Relaxed structures from a DFT study of Mg on Hf's site next to Si on Hf's site in HfZrO4 (Pc); polar orthorhombic phase, Hf and Zr in alternate (001) planes

They can include metastable forms, forms that only their symmetry keeps from distorting, and reference structures, such as a clean host or a free molecule. Many lattices were held, and may come from another functional. Learned potentials proposed many of the starting structures, and made any amorphous part.

A supercell with the defect (22 Hf, 1 Mg, 96 O, 1 Si and 24 Zr atoms, charge -1, net moment 1 μB), relaxed in HSE06:
144
Lattice="-5.2731 -10.1022 5.0861 -5.25 5.0511 -10.1482 5.2808 -5.0511 -10.1641" pbc="T T T"
Zr -0.163 -1.199 -17.774
O -1.203 -4.732 -16.61
O -1.396 0.204 -16.464
O -0.689 -2.15 -15.894
Hf 0.16 -3.917 -15.252
Hf -2.423 -1.172 -15.214
Si -3.224 -6.897 -14.487
O -3.78 -5.39 -14.086
O -3.823 -0.18 -13.96
O -1.124 -4.767 -13.863
O -1.189 0.199 -13.939
O -4.388 -7.777 -13.643
O -1.976 -7.279 -13.484
O -4.523 -2.947 -13.429
O 0.737 -2.833 -13.428
O -1.939 -2.14 -13.388
Zr -0.16 -6.207 -12.724
Zr -2.721 -3.885 -12.739
Zr 2.472 -3.889 -12.673
Zr -0.139 -1.192 -12.683
Zr -2.792 1.187 -12.678
Zr -2.764 -9.084 -12.582
Zr -5.494 -6.213 -12.615
O -4.048 -5.223 -11.459
O -4.06 -10.281 -11.364
O -1.423 -9.993 -11.352
O 1.155 -5.231 -11.424
O 3.757 -4.967 -11.448
O -1.442 -4.903 -11.389
O -4.04 -0.178 -11.415
O -1.425 0.195 -11.39
O -3.408 -7.897 -10.928
O -5.998 -7.253 -10.865
O -0.77 -7.307 -10.935
O -3.329 -2.859 -10.9
O 1.903 -2.872 -10.867
O -5.978 -2.215 -10.91
O -0.72 -2.205 -10.879
O -3.362 2.237 -10.892
Hf -2.458 -6.254 -10.159
Hf -2.444 -1.192 -10.155
Hf -5.072 1.185 -10.156
Hf -2.459 -11.338 -10.078
Hf -5.099 -8.934 -10.111
Hf 0.203 -8.926 -10.114
Hf 2.808 -6.246 -10.116
Hf -5.057 -3.853 -10.139
Hf 0.168 -3.876 -10.149
O -6.45 0.171 -8.964
O -3.823 -10.261 -8.867
O -3.827 -5.231 -8.906
O 1.411 -5.228 -8.902
O -1.208 -4.872 -8.891
O 4.023 -4.894 -8.857
O -3.811 -0.167 -8.901
O -1.176 0.166 -8.884
O -1.184 -9.927 -8.848
O -6.449 -4.856 -8.847
O -4.563 -7.899 -8.35
O 0.716 -7.865 -8.408
O -1.933 -7.239 -8.375
O 0.721 -2.868 -8.356
O -4.506 -2.836 -8.4
O -7.132 -2.178 -8.367
O -1.906 -2.184 -8.356
O -4.553 2.165 -8.354
O -1.929 -12.312 -8.343
O 3.339 -7.257 -8.327
O -7.19 -7.227 -8.329
Zr -5.4 -1.09 -7.654
Zr -2.784 -8.92 -7.587
Zr -5.433 -6.237 -7.591
Zr -0.15 -6.228 -7.635
Zr -2.797 -3.859 -7.634
Zr 2.482 -3.902 -7.622
Zr -0.136 -1.183 -7.613
Zr -2.774 1.182 -7.596
Zr -0.16 -11.307 -7.54
Zr 2.503 -8.979 -7.533
Zr -8.043 -3.79 -7.53
O 1.033 -10.059 -6.477
O -4.08 -10.278 -6.318
O -1.503 -9.908 -6.283
O -4.032 -5.244 -6.337
O 1.213 -5.221 -6.342
O -9.288 -5.131 -6.274
O -1.426 -4.853 -6.339
O -6.67 -4.823 -6.261
O -3.96 -0.208 -6.339
O -1.37 0.192 -6.325
O -5.671 -2.233 -5.854
O -0.733 -12.283 -5.815
O -3.379 -7.886 -5.796
O 1.914 -7.875 -5.763
O -6.006 -7.228 -5.779
O -0.739 -7.25 -5.845
O -3.412 -2.844 -5.778
O 1.904 -2.844 -5.785
O -8.377 -2.503 -5.773
O -0.751 -2.215 -5.82
O -3.36 2.19 -5.805
Mg -0.023 -14.044 -5.068
Hf -2.427 -11.326 -5.063
Hf -5.099 -8.921 -5.069
Hf 0.148 -8.898 -5.105
Hf -2.439 -6.224 -5.085
Hf 0.18 -3.862 -5.064
Hf -2.425 -1.155 -5.063
Hf -7.771 -6.191 -5.037
Hf -5.064 -3.987 -5.002
O -3.817 -10.285 -3.793
O -1.179 -9.934 -3.777
O -3.814 -5.253 -3.801
O -1.182 -4.902 -3.829
O -3.826 -0.188 -3.812
O -1.176 0.174 -3.801
O -9.081 -5.285 -3.685
O -6.463 -4.901 -3.735
O -4.558 -7.935 -3.261
O -7.184 -7.252 -3.256
O -1.905 -7.264 -3.312
O -4.591 -2.887 -3.256
O 0.696 -2.845 -3.269
O -1.921 -2.195 -3.29
O -1.904 -12.304 -3.243
Zr -2.794 -8.918 -2.529
Zr -5.418 -6.292 -2.472
Zr -0.147 -6.265 -2.547
Zr -2.79 -3.84 -2.524
Zr -0.132 -1.133 -2.455
O -4.066 -5.228 -1.252
O -1.42 -4.89 -1.302
O -4.042 -10.295 -1.226
O -1.435 -9.931 -1.23
O -3.368 -7.893 -0.742
O -5.993 -7.278 -0.685
O -3.366 -2.852 -0.737
O -0.732 -2.208 -0.703
Hf -5.065 -8.935 0.042
Hf -2.458 -6.212 -0.003
Hf -2.486 -11.272 0.051
O -3.797 -5.22 1.245
O -3.815 -10.249 1.31
O -4.529 -7.901 1.824
